A surface Hf atom (bonded to 4 O and 2 F, and to O of the adsorbate; 0.9 Å below the adsorbate-free surface's top heavy atom) beside intact adsorbed hexafluoroacetylacetone (enol) on fluorinated monoclinic HfO2(001), with 7.6 bridging F per nm² (coverage 0.95 per nm²) was studied in r2SCAN ΔSCF on r2SCAN+rVV10 geometries (remark: its lab check passed, but had no case like this; one of several forms of this termination; the surface is metastable, as it has a lower form; at best metastable, as a reacted form is lower; less sure for a transition metal in a compound), where its Hf 4f7/2 chemical shift referenced to the substrate's own Hf 4f7/2 line equals -0.08 eV, its initial-state contribution to the substrate-referenced hafnium 4f7/2 binding-energy shift equals -0.32 eV and its ΔBE_final(Hf 4f7/2) vs. substrate peak equals 0.24 eV.